Computed values

When Rh(CH$_{2}$CHCH$_{2}$) adsorbed on Si-terminated MnP-type RhSi(011) (axes b < a < c) precovered with 15.2 Si per nm² (1.58 nm² surface supercell) is calculated with rev-vdW-DF2, the nearest surface Si distance from adsorbate Rh is 2.35 Å, the maximum Rh-C bond length within the adsorbate is 2.31 Å, the length of the C–H bond in the adsorbed state is 1.09 Å and the longest intra-adsorbate C-C bond length is 1.42 Å.